Simulation summary

Q: What does PBE0-D3(BJ)/SMD//B3LYP-D4 give for HF2⁻-induced Si–Si cleavage of SiH2(SiH3)-SiH3 in water (cluster model for Si) (4 extra explicit H2O, [etchant] = 1 M, associative pathway) (remark: this method missed its lab check; the change with temperature is unreliable)?
A: The base-10 logarithm of the per-bond Eyring rate in s⁻¹ at 80 °C and an etchant concentration of 1 mol L⁻¹ is -4.6.

Q: What does LC-ωPBE-D3(BJ)/SMD//B3LYP-D4 give for Si–N bond cleavage in Si(NHSiH3)(OH)2-NHSiH3 (a silicon nitride cluster model) by OH⁻ with N(CH3)4⁺ in aqueous solution (with 3 extra water molecules treated explicitly, 1 mol L⁻¹ preassembled etchant, via an associative pathway) (remark: this method missed its lab check; the change with temperature is unreliable; ωB97M-V's Si-N barriers are far below those from measured etch rates)?
A: The log10 of the reaction rate per bond in 1/s from the Eyring equation at 80 °C with the preassociated etchant complex at 1 M is 3.9.

Q: What does ωB97M-V/C-PCM//B3LYP-D4 give for the two-HF pathway for Si–N cleavage of the silicon nitride model cluster Si(OH)F2-NHSiH3 in water (with 3 extra water molecules treated explicitly, 1 mol L⁻¹ preassembled etchant, via an associative pathway) (remark: this method missed its lab check; the change with temperature is unreliable; ωB97M-V's Si-N barriers are far below those from measured etch rates)?
A: The log10 of the reaction rate per bond in 1/s from the Eyring equation at 80 °C with the preassociated etchant complex at 1 M is 3.9.

Q: What does r²SCAN-D4/SMD//B3LYP-D4 give for aqueous-phase scission of the silicon–oxygen bond in Si(OSiH3)(OH)2-OSiH3 (a molecular model for SiO2) by the F⁻ ion (without additional explicit water molecules, etchant 1 mol L⁻¹, associative route) (remark: this method missed its lab check; the change with temperature is unreliable; with so few waters the barrier may be far off)?
A: The base-10 logarithm of the per-bond Eyring rate in s⁻¹ at 80 °C and an etchant concentration of 1 mol L⁻¹ is 6.8.